Task: estimate the r2SCAN+rVV10 result for ScIrFeB2 (I-4m2).
Answer: heat of formation -0.6 eV per atom

Task: estimate the SOGGA result for SnW2S8 (P-3m1, #164) (remark: doubtful: it includes the strain energy of another functional's geometry).
Answer: heat of formation 0.0 eV per atom